| compound | space group | system | functional | E_form [eV] |
|---|---|---|---|---|
| RbMnI3 | P-1, #2 | neutral Li_i, 30-atom simulation cell, with respect to the elemental phases | SevenNet-0 (machine-learned potential) | -1.29 |